{"formula": "hydrogen interstitial (H_i) in a-In-Sn-Zn-O with In:Sn:Zn = 1:1:1", "case": "150-atom supercell, sample 5", "xc": "HISS + transition-state theory with r2SCAN prefactors", "remark": "a learned potential made the glass; the activation energy is too high, to judge by measurements on In-Ga-Zn oxides", "activation energy of the defect diffusion coefficient, charge +1, 100–400 °C [eV]": 1.63, "lg(D_0 / cm² s⁻¹), charge state +1, Arrhenius fit over 100–400 °C": 0.4}
{"formula": "a-Sn-Zn-O (Sn:Zn = 1:1) containing an H_i defect", "case": "155-atom supercell, sample 4", "xc": "HSE06 + transition-state theory with r2SCAN prefactors", "remark": "a learned potential made the glass; the activation energy is too high, to judge by measurements on In-Ga-Zn oxides", "activation energy of the defect diffusion coefficient, charge +1, 100–400 °C [eV]": 1.18, "lg(D_0 / cm² s⁻¹), charge state +1, Arrhenius fit over 100–400 °C": -1.9}
{"formula": "interstitial H in amorphous In-Al-Zn oxide (In:Al:Zn = 3:1:2)", "case": "154-atom sample no. 6", "xc": "HSE06 + transition-state theory with r2SCAN prefactors", "remark": "a learned potential made the glass; the activation energy is too high, to judge by measurements on In-Ga-Zn oxides", "activation energy of the defect diffusion coefficient, charge +1, 100–400 °C [eV]": 1.00, "lg(D_0 / cm² s⁻¹), charge state +1, Arrhenius fit over 100–400 °C": -1.9}
{"formula": "a-In-Sn-O (In:Sn = 5:1) containing an H_i defect", "case": "155-atom supercell, sample 4", "xc": "HSE06 + transition-state theory with r2SCAN prefactors", "remark": "a learned potential made the glass; the activation energy is too high, to judge by measurements on In-Ga-Zn oxides", "activation energy of the defect diffusion coefficient, charge +1, 100–400 °C [eV]": 1.45, "lg(D_0 / cm² s⁻¹), charge state +1, Arrhenius fit over 100–400 °C": -1.4}
{"formula": "a-Sn-Zn-O (Sn:Zn = 1:2) containing an H_i defect", "case": "average of all samples", "xc": "HSE06 + transition-state theory with r2SCAN prefactors", "remark": "a learned potential made the glass; the activation energy is too high, to judge by measurements on In-Ga-Zn oxides", "activation energy of the defect diffusion coefficient, charge +1, 100–400 °C [eV]": 1.12}
{"formula": "H interstitial in amorphous SnO2", "case": "156-atom supercell, sample 5", "xc": "HSE06 + transition-state theory with r2SCAN prefactors", "remark": "a learned potential made the glass; the activation energy is too high, to judge by measurements on In-Ga-Zn oxides", "activation energy of the defect diffusion coefficient, charge +1, 100–400 °C [eV]": 1.08, "lg(D_0 / cm² s⁻¹), charge state +1, Arrhenius fit over 100–400 °C": -1.4}
{"formula": "a-In-W-O (In:W = 5:1) containing an H_i defect", "case": "165-atom supercell, sample 3", "xc": "r2SCAN + transition-state theory", "remark": "a learned potential made the glass; the activation energy is too high, to judge by measurements on In-Ga-Zn oxides", "activation energy of the defect diffusion coefficient, charge +1, 100–400 °C [eV]": 1.13, "lg(D_0 / cm² s⁻¹), charge state +1, Arrhenius fit over 100–400 °C": -1.8}
{"formula": "hydrogen interstitial (H_i) in a-In-Sn-Zn-O with In:Sn:Zn = 3:1:2", "case": "145-atom supercell, sample 5", "xc": "DD-PBE0 + transition-state theory with r2SCAN prefactors", "remark": "a learned potential made the glass; the activation energy is too high, to judge by measurements on In-Ga-Zn oxides", "activation energy of the defect diffusion coefficient, charge +1, 100–400 °C [eV]": 1.10, "lg(D_0 / cm² s⁻¹), charge state +1, Arrhenius fit over 100–400 °C": -2.8}